r2SCAN gives Zr$_3$C$_2$N (P$\bar{3}$m1) a calculated band gap E$_g$ of 0.00 eV.
HSE06 predicts that the (100) face of Rb$_2$PdN$_2$O$_4$Cl$_2$ (Cmce) (film 7.6 angstroms in thickness) has a calculated band gap E$_g$ of 3.58 eV.
GAM predicts that the (010) surface of IrCo5 (Cm) (7.6 Å film) has a calculated band gap E$_g$ of 0.00 eV.
vdW-DF-C09 gives Sr$_5$CaO$_6$ (C2/m) a calculated band gap E$_g$ of 3.24 eV.
AM05 gives Nb3CN2 (Immm) a calculated band gap E$_g$ of 0.00 eV.
HISS+SOC gives the (010) surface of LaPSe (Pnma) (11.6 Å film) (remark: doubtful: the gap is so narrow that the bands may be crossed or inverted) a calculated band gap E$_g$ of 0.13 eV.
HSE06 predicts that TiNbMoCo (F$\bar{4}$3m) has a calculated band gap E$_g$ of 0.00 eV.
BEEF-vdW predicts that the (001) face of FeRh$_4$ (I4/mmm) (film 9.2 angstroms in thickness) (remark: not the ground state) has a calculated band gap E$_g$ of 0.00 eV.
HSE06 gives the (001) face of MnAu$_8$Cu$_2$ (C2/m) (film 12.1 angstroms in thickness) a calculated band gap E$_g$ of 0.00 eV.
HSE06 predicts that the (100) surface of Au3Sn4 (C2/m) (11.3 Å film) has a calculated band gap E$_g$ of 0.00 eV.
HSE06 predicts that the (110) face of ordered Hf$_{1.5}$Ti$_{0.5}$Pd (P4mm) (film 6.8 angstroms in thickness) has a calculated band gap E$_g$ of 0.00 eV.
HSE06 predicts that the (10$\bar{1}$1) face of AgCu$_8$ (R$\bar{3}$) (film 11.3 angstroms in thickness) has a calculated band gap E$_g$ of 0.00 eV.
HSE06 gives the (001) face of Pb$_2$SnS$_3$ (Immm) (film 12.4 angstroms in thickness) a calculated band gap E$_g$ of 1.33 eV.
HSE06+D3(BJ) predicts that Mo$_3$WReS$_9$Te (Cm) has a calculated band gap E$_g$ of 0.00 eV.
PBEsol predicts that YCrFeCoC (Pmmm) has a calculated band gap E$_g$ of 0.00 eV.
HISS predicts that a 2D sheet of Sn$_4$PtS$_9$Se (Cm) (thickness 1 layer) has a calculated band gap E$_g$ of 2.77 eV.